Computed values

Crystal & Symmetry & Case & Method & Remark & Result & expt. \\
\hline
Li$_6$SiWSe$_8$ & P$\bar{4}$2m & - & GGA-PBE & - & DOS within ~0.4 eV of E$_F$ 0.472 states/eV per atom & - \\
In$_2$GaAs$_3$ & I$\bar{4}$m2 & - & MACE-MPA-0 (machine-learned potential) & - & volume per atom 27.8 Å³/atom & - \\
Mg2CdCaO4 & Cm & - & GGA-PBEsol & - & m$_e$* 0.32 m₀ & - \\
pyrite-type PdS$_2$ & - & - & PET-OMAD-S (machine-learned potential) & - & softest optical mode frequency at q = 0 (negative if unstable) 87.57 cm-1 & - \\
HfZr$_2$SnO$_8$ & Pmm2 & - & GGA-PBE & doubtful & hole eff. mass (directional harmonic avg.) 1.373 m₀ & - \\
Hf$_2$GeSiO$_8$ & I$\bar{4}$m2 & fixed Hf$_2$SnSiO$_8$ cell & GGA-PBE & - & m$_e$* 0.52 m₀ & - \\
cubic SrTiO3 & Pm-3m & -3% uniaxial strain along [001], other dimensions held & LDA & - & softest optical mode frequency at q = 0 (negative if unstable) -98.61 cm-1; ε$_∞$ (isotropic average) 6.277 & unstrained SrTiO3 (perovskite, Pm-3m): electronic permittivity 5.2 \\
ZrMo$_3$N$_4$ & Cmmm & - & r²SCAN+SOC & - & DOS within ~0.2 eV of E$_F$ 0.551 states/eV per atom & - \\
WSe$_2$ & - & freestanding sheet & GGA-PBEsol & - & ionisation energy 5.14 eV & - \\
In2VCS & P-6m2 & - & HSEsol & - & theoretical band gap 0.00 eV & - \\
Mo$_3$InSe$_3$ & P6$_3$/m & - & LDA & - & volume per atom 20.6 Å³/atom & - \\
CaC6 & Pm-3m & - & LDA & - & DOS within ~0.2 eV of E$_F$ 0.526 states/eV per atom & - \\
Pb$_2$ZrTiO$_6$ & P4mm & (100) plane strained biaxially by -1% & GGA-PBEsol & without LO-TO splitting & top zone-centre optical mode 775 cm-1 & - \\
Mn & Fm-3m & - & GGA-PBE & - & DOS at the Fermi level 1.452 states/eV per atom; average electron speed at the Fermi level 4.244 10⁵ m/s & - \\
cuprite (Cu$_2$O) & - & - & PBE+D4 & - & theoretical smallest direct gap 0.534 eV & band gap 2.1 eV (direct) \\
LuVO$_3$ & Pm$\bar{3}$m & - & GGA-PBEsol & doubtful & total magnetic moment per atom 0.11 μ_B/atom & - \\